ZrFeSi (P4/nmm, No. 129) | r²SCAN | density of states at the Fermi energy: 0.47 per eV per atom
Sr2NiRhSn4 (Amm2, No. 38) | r²SCAN | density of states at the Fermi energy: 0.40 per eV per atom